First-principles data

Task: estimate the r²SCAN result for FNO4Si3 (Cm, monoclinic).
Answer: magnetic moment 0.00 μB per atom

Q: What does r²SCAN give for KMgHF2 (P4/mmm)?
A: The electronic part of the relative permittivity at the r²SCAN level is 2.31.